Computed values

## WMo₂N₃ (space group P-3m1, No. 164), +3% (0001) biaxial strain
DFT-PBEsol results
strain component in the direction normal to (0001): -1.746 %

## Pt3Al7 (space group Im-3m), -3% biaxial strain in the (110) plane, other dimensions held
DFT (LDA) results
remark: doubtful
strain energy: 31.16 meV per atom

## W4SSe7 (space group P3m1)
GFN1-xTB (tight binding) results
average electron effective mass: 0.69 m₀

## Mo2SSe2Te (space group P3m1), -0.75% uniaxial strain along [0001]
GW (G0W0 from PBE) results
computed band gap Eg: 0.81 eV

## ordered AlP₀.₅As₀.₅ (space group P3m1, No. 156)
PET-OMAD-S (machine-learned potential) results
formation enthalpy: -0.49 eV per atom

## CdZnGe2O6 (space group R3), on the lattice of CdZnSn2O6
HSE06+D3(BJ) results
computed Eg^dir: 2.402 eV

## Pb₂SnTiO₆ (space group P4/mmm, No. 123)
DFT-PBE results
lattice constant a: 4.060 Å
c-axis length: 8.061 Å
ρ_calc: 8.459 g/cm^3
mean nearest-neighbour distance: 2.156 Å
shortest Pb–X distance (X any atom): 2.802 Å

## RuCoAl₂ (space group P4/mmm, No. 123), -0.8% (001) biaxial strain
SevenNet-l3i5 (machine-learned potential) results
lowest optical phonon frequency at Γ (imaginary shown as negative): 139.1 cm⁻¹

## TiW2NbO8 (space group Cmm2)
DFT-PBE results
electronic density of states near the Fermi level (within about 0.4 eV): 0.379 states/eV per atom

## Ba₂Zr₂N₃F₃ (space group P4mm, No. 99), -0.5% (001) biaxial strain
DFT-PBE results
strain energy: 0.578 meV per atom
average in-plane normal stress (+ tensile, − compressive): -0.964 GPa

## NaLaRu2O6 (space group I-42m)
DFT-PBE results
electronic density of states near the Fermi level (within about 0.2 eV): 0.527 states/eV per atom
spin polarization near the Fermi level: -34.37 %

## Ta2NbVSi2 (space group P3m1)
PET-OMat-S (machine-learned potential) results
lowest optical phonon frequency at Γ (imaginary shown as negative): 39.83 cm⁻¹